Simulation summary

[r²SCAN] Fe11CrSi4 (space group P4mm, #99): ΔEf = -0.15 eV atom⁻¹
[Boltzmann equation in r2SCAN] RuGdSr2O6 (space group P21/c, #14) (remark: without scattering by spins): ratio of κL in the most conductive direction to that in the least conductive at 300 K (Boltzmann transport, r²SCAN) = 1.20, lattice contribution to the thermal conductivity along the least conducting axis at 300 K, calculated by solving the BTE with the r²SCAN functional = 2.81 W/mK, average lattice thermal conductivity at 300 K (r2SCAN) = 3.02 W/mK
[r²SCAN] Mg2GeO4 (space group Fd-3m, #227): calculated bandgap = 4.12 eV; vs observed: Mg2GeO4 (spinel, Fd-3m): optical gap 5.1 eV (film, spectroscopic ellipsometry)
[HSE] NaCs3S2 (space group P21/m, #11): calculated bandgap = 3.44 eV
[r2SCAN+rVV10] (210) SrKN4 surface (space group I41/amd, #141): surface energy γ = 0.49 J m⁻²
[r²SCAN] InCa3Li (space group Cmcm, #63): net magnetization = 0.00 μB/atom
[Boltzmann equation in the hybrid HSE06] ZnYCsTe3 (space group Cmcm, #63): wave-like tunneling fraction of κL at 300 K from the Boltzmann transport equation with HSE06 = 10.00 %, HSE06 anisotropy ratio (max/min) of the lattice thermal conductivity at 300 K = 4.2, κL along the lowest-κL direction (HSE06, 300 K) = 0.32 W/mK, mean phonon Γ/ω (HSE06, 300 K) = 3.1 %, average κL at 300 K (HSE06, BTE) = 0.84 W/mK
[r2SCAN+rVV10] HgTeI (space group C2/m, #12): static dielectric constant = 16.4
[evGW0 from r2SCAN] TiMgN2 (space group R-3m, #166): smallest direct gap from eigenvalue self-consistent GW0 = 2.76 eV
[Boltzmann equation in r2SCAN] Nb2SrBa3O9 (space group P63/m, #176): mean fractional phonon linewidth ⟨Γ/ω⟩ at T = 300 K from r²SCAN = 9.6 %
[HSE] Th2N2Se (space group P-3m1, #164), temperature: 300: lattice part of the thermal conductivity parallel to c at 300 K (Boltzmann transport theory, HSE06 hybrid DFT) = 8.05 W/mK
[Boltzmann equation in r2SCAN, with Te's mass set to 209] B1 BaTe, temperature: 300, grain: 50, mass of: Te, mass: 209.0: off-diagonal share of the phonon thermal conductivity at 300 K from r2SCAN Boltzmann transport with one atomic species assigned a different mass = 0.52 %, 4-phonon to total scattering rate ratio τ_4ph⁻¹/τ_tot⁻¹ for heat-carrying modes with one element's mass rescaled (phonon BTE, r2SCAN, 300 K) = 17.5 %, Λ50 at 300 K (phonon BTE, r2SCAN, mass of one element changed) = 33.9 nm, lattice thermal conductivity along the a axis at 300 K from the Boltzmann transport equation in r2SCAN with the atomic mass of one element changed = 6.16 W/mK, κL along b at 300 K (r2SCAN, phonon BTE, modified mass for one element) = 6.16 W/mK, r²SCAN Boltzmann transport lattice thermal conductivity κ_lat along c at 300 K with an artificial mass for one element = 6.16 W/mK
[r²SCAN] MnFe5Ge3 (space group P-31m): mass per unit volume = 8.10 g cm⁻³, formation energy ΔEcp relative to the most competing phases = 106 meV/atom, crystal binding energy relative to isolated atoms = 4.23 eV atom⁻¹, density of states at the Fermi level = 0.60 per eV per atom
[r²SCAN] KBe2BO3F2 (space group R-3c, #167): mass per unit volume = 2.44 g cm⁻³, formation energy ΔEcp relative to the most competing phases = -26 meV/atom, crystal binding energy relative to isolated atoms = 5.81 eV atom⁻¹; vs observed: KBe2BO3F2 (R32): density 2.4 g/cm³ (single crystal)
[r2SCAN+U] FeS2O6 (space group P-1, #2): maximum on-site magnetic moment = 3.47 μ_B, net magnetization = 0.00 T, energy of the lowest non-ferromagnetic order relative to the ferromagnetic state = -4 meV per magnetic atom
[DD-r2SCANH with spin-orbit coupling] ZrGe2O6 (space group P-31m): calculated bandgap = 6.38 eV